Simulation summary

When CdHg2Te3 in P-3m1 is calculated with r2SCAN+rVV10, the computed bandgap energy is 0.00 eV.

We ran HSE06 on In7P3As3Sb in Imm2 ([100], [001] shear strain component = +3.38%) and found that its computed bandgap energy is 0.47 eV.

When TlNO2 in P3121 is calculated with RS-DDH, the computed bandgap energy is 3.79 eV.

When ordered Sc0.5Al2.5BN4 in P3m1 is calculated with r2SCANh, the computed bandgap energy is 3.35 eV.